According to r2SCAN, AuZnAl4 (space group I41/amd) (on the lattice of NiZnAl4) has a room-temperature resistivity of 6.2 μΩ cm.
At the r2SCAN level, platinum digermanide (space group No. 225) (remark: doubtful: two programs disagree under PBEsol) shows a room-temperature resistivity of 20.8 μΩ cm. When PtGe2 (Pnnm) is measured, the resistivity is 28.2 μΩ cm.
According to PBEsol, WRh6Sn (space group P4/mmm) has a room-temperature resistivity of 17.1 μΩ cm.
At the PBEsol level, TiRu<sub>2</sub>RhAl<sub>2</sub> (space group No. 65) shows a room-temperature resistivity of 8.3 μΩ cm.